Simulation summary

HISS gives a vacant O site near the interface between SiO2 and relaxed Si0.25Ge0.75(001) (0.5 Å deep in the a-SiO2 layer measured from interface 2, bonded to 2 Si) (remark: one site in one model; shallow levels aren't counted) a charge state with the lowest formation energy at every Fermi level in the Si0.25Ge0.75 gap of 0.00 e.